Simulation summary

With r2SCAN meta-GGA, we obtain for CeMgPd [P-62m] an unscreened plasma energy of the conduction electrons of 2.83 eV, a lowest of the three principal unscreened plasma energies of 2.60 eV, a first (lowest) plasmon energy of 10.66 eV, a LSPR quality factor −ε′/ε″ (λ = 633 nm) of 0.55, a solar absorptivity of the opaque material of 40 % and a luminous transmittance of a 10 nm thick film of 34 %.

Calculations on CeCu₂Al₅ [No. 71] with r2SCAN meta-GGA yield an unscreened plasma energy of the conduction electrons of 3.83 eV, a lowest of the three principal unscreened plasma energies of 3.42 eV, a first (lowest) plasmon energy of 14.50 eV, a solar absorptivity of the opaque material of 38 %, a luminous transmittance of a 10 nm thick film of 13 % and a width of the hyperbolic region of 0.00 eV.